DFT results

When La3NTe3 (space group P21/c) is calculated with r2SCAN+rVV10, the Bader volume averaged over La sites is 23.2 Å³, the Bader volume averaged over N sites is 16.1 Å³ and the Bader volume averaged over Te sites is 46.6 Å³.

We ran DFT-r2SCAN on monoclinic Y6Ge2PSe3 (space group C2/m) and found that its Bader volume averaged over Y sites is 15.9 Å³, its Bader volume averaged over Ge sites is 34.1 Å³, its Bader volume averaged over P sites is 31.7 Å³ and its Bader volume averaged over Se sites is 33.1 Å³.

We ran DFT-r2SCAN on hexagonal ScIrZn (space group P-62m) and found that its Bader volume averaged over Sc sites is 10.3 Å³, its Bader volume averaged over Ir sites is 24.3 Å³ and its Bader volume averaged over Zn sites is 14.4 Å³.

When trigonal La4Pt2I3 (space group P-3m1) is calculated with r2SCAN+rVV10, the Bader volume averaged over La sites is 23.9 Å³, the Bader volume averaged over Pt sites is 35.4 Å³ and the Bader volume averaged over I sites is 46.5 Å³.

We ran DFT-r2SCAN on rhombohedral Sc2SiSe (space group R-3m) and found that its Bader volume averaged over Sc sites is 11.4 Å³, its Bader volume averaged over Si sites is 30.0 Å³ and its Bader volume averaged over Se sites is 29.7 Å³.

We ran r2SCAN+U+rVV10 on trigonal Cs3TlMn2Cl9 (space group P-3m1) and found that its Bader volume averaged over Cs sites is 36.7 Å³, its Bader volume averaged over Tl sites is 22.5 Å³, its Bader volume averaged over Mn sites is 11.0 Å³ and its Bader volume averaged over Cl sites is 30.1 Å³.

We ran DFT-r2SCAN on orthorhombic V2Ni (space group Fmmm) and found that its Bader volume averaged over V sites is 11.6 Å³ and its Bader volume averaged over Ni sites is 13.3 Å³.

When tetragonal CrFeAl4 (space group P4/mmm) is calculated with DFT-r2SCAN, the Bader volume averaged over Cr sites is 16.9 Å³, the Bader volume averaged over Fe sites is 21.3 Å³ and the Bader volume averaged over Al sites is 10.4 Å³.

We ran r2SCAN+rVV10 on monoclinic CaCuCl3 (space group C2/c) and found that its Bader volume averaged over Ca sites is 13.1 Å³, its Bader volume averaged over Cu sites is 14.3 Å³ and its Bader volume averaged over Cl sites is 30.3 Å³.

When monoclinic Fe2NbS3 (space group P21/m) is calculated with r2SCAN+rVV10, the Bader volume averaged over Fe sites is 11.5 Å³, the Bader volume averaged over Nb sites is 13.1 Å³ and the Bader volume averaged over S sites is 24.6 Å³.

We ran r2SCAN+U on monoclinic Li3Ni(CO3)(PO4) (space group P21/m) and found that its Bader volume averaged over Li sites is 3.3 Å³, its Bader volume averaged over Ni sites is 9.0 Å³, its Bader volume averaged over C sites is 3.4 Å³, its Bader volume averaged over P sites is 2.7 Å³ and its Bader volume averaged over O sites is 14.8 Å³.

When orthorhombic CaYNiS3 (space group Cmcm) is calculated with DFT-r2SCAN, the Bader volume averaged over Ca sites is 13.7 Å³, the Bader volume averaged over Y sites is 13.9 Å³, the Bader volume averaged over Ni sites is 13.0 Å³ and the Bader volume averaged over S sites is 27.2 Å³.

We ran DFT-r2SCAN on tetragonal Nb2Pd9Sb (space group P4/mmm) and found that its Bader volume averaged over Nb sites is 12.8 Å³, its Bader volume averaged over Pd sites is 16.0 Å³ and its Bader volume averaged over Sb sites is 18.9 Å³.

We ran r2SCAN+U on monoclinic copper(II) phosphate (space group P21/c) and found that its Bader volume averaged over Cu sites is 9.6 Å³, its Bader volume averaged over P sites is 2.8 Å³ and its Bader volume averaged over O sites is 12.8 Å³.

We ran DFT-r2SCAN on HfTiSb (space group P4/nmm) and found that its Bader volume averaged over Hf sites is 17.4 Å³, its Bader volume averaged over Ti sites is 13.5 Å³ and its Bader volume averaged over Sb sites is 29.4 Å³.

When Pt6Zn2B (space group Fm-3m) is calculated with DFT-r2SCAN, the Bader volume averaged over Pt sites is 17.2 Å³, the Bader volume averaged over Zn sites is 10.7 Å³ and the Bader volume averaged over B sites is 4.6 Å³.

We ran DFT-r2SCAN on monoclinic Ni2Rh2IrPt2 (space group C2/m) and found that its Bader volume averaged over Ni sites is 10.2 Å³, its Bader volume averaged over Rh sites is 13.7 Å³, its Bader volume averaged over Ir sites is 15.7 Å³ and its Bader volume averaged over Pt sites is 15.8 Å³.

We ran DFT-r2SCAN on rhombohedral Y3RhPt8 (space group R3m) and found that its Bader volume averaged over Y sites is 14.3 Å³, its Bader volume averaged over Rh sites is 19.0 Å³ and its Bader volume averaged over Pt sites is 19.4 Å³.

We ran DFT-r2SCAN on PdCu2Al4 (space group I4/mmm) and found that its Bader volume averaged over Pd sites is 26.9 Å³, its Bader volume averaged over Cu sites is 20.1 Å³ and its Bader volume averaged over Al sites is 9.0 Å³.

When monoclinic NiP4 (space group P21/c) is calculated with DFT-r2SCAN, the Bader volume averaged over Ni sites is 11.2 Å³ and the Bader volume averaged over P sites is 16.1 Å³.

When orthorhombic Sc11Ag4Zn9 (space group Cmmm) is calculated with DFT-r2SCAN, the Bader volume averaged over Sc sites is 12.2 Å³, the Bader volume averaged over Ag sites is 26.0 Å³ and the Bader volume averaged over Zn sites is 23.8 Å³.

When monoclinic MgSc3Hf2N6 (space group C2/m) is calculated with DFT-r2SCAN, the Bader volume averaged over Mg sites is 4.8 Å³, the Bader volume averaged over Sc sites is 8.7 Å³, the Bader volume averaged over Hf sites is 10.6 Å³ and the Bader volume averaged over N sites is 13.9 Å³.

When orthorhombic Mo2Ni6Ir (space group Fmmm) is calculated with DFT-r2SCAN, the Bader volume averaged over Mo sites is 12.7 Å³, the Bader volume averaged over Ni sites is 11.1 Å³ and the Bader volume averaged over Ir sites is 16.3 Å³.

When monoclinic cesium dihydrogen phosphate (space group P21/m) is calculated with DFT-r2SCAN, the Bader volume averaged over Cs sites is 36.4 Å³, the Bader volume averaged over H sites is 1.2 Å³, the Bader volume averaged over P sites is 2.9 Å³ and the Bader volume averaged over O sites is 18.4 Å³.

We ran DFT-r2SCAN on La2RhIn (space group Cmcm) and found that its Bader volume averaged over La sites is 25.4 Å³, its Bader volume averaged over Rh sites is 29.9 Å³ and its Bader volume averaged over In sites is 34.9 Å³.

We ran DFT-r2SCAN on monoclinic Hf4CoCuP2 (space group Pm) and found that its Bader volume averaged over Hf sites is 14.3 Å³, its Bader volume averaged over Co sites is 16.9 Å³, its Bader volume averaged over Cu sites is 17.0 Å³ and its Bader volume averaged over P sites is 19.5 Å³.

We ran DFT-r2SCAN on tetragonal Li2EuHfF8 (space group I-4) and found that its Bader volume averaged over Li sites is 3.2 Å³, its Bader volume averaged over Eu sites is 17.4 Å³, its Bader volume averaged over Hf sites is 9.3 Å³ and its Bader volume averaged over F sites is 14.1 Å³.

When orthorhombic Sc3Hf2Al3 (space group Immm) is calculated with DFT-r2SCAN, the Bader volume averaged over Sc sites is 12.8 Å³, the Bader volume averaged over Hf sites is 22.3 Å³ and the Bader volume averaged over Al sites is 26.2 Å³.

When tetragonal BaCa2Ti2H14 (space group I4/mmm) is calculated with DFT-r2SCAN, the Bader volume averaged over Ba sites is 24.9 Å³, the Bader volume averaged over Ca sites is 12.8 Å³, the Bader volume averaged over Ti sites is 8.5 Å³ and the Bader volume averaged over H sites is 8.3 Å³.

When monoclinic Ca4InSi (space group C2/c) is calculated with DFT-r2SCAN, the Bader volume averaged over Ca sites is 18.1 Å³, the Bader volume averaged over In sites is 73.3 Å³ and the Bader volume averaged over Si sites is 40.1 Å³.

We ran DFT-r2SCAN on Ca4RuSn (space group C2/c) and found that its Bader volume averaged over Ca sites is 17.7 Å³, its Bader volume averaged over Ru sites is 40.3 Å³ and its Bader volume averaged over Sn sites is 64.8 Å³.

We ran DFT-r2SCAN on tetragonal Cr3Pd12In (space group P4/mmm) and found that its Bader volume averaged over Cr sites is 10.7 Å³, its Bader volume averaged over Pd sites is 16.2 Å³ and its Bader volume averaged over In sites is 14.4 Å³.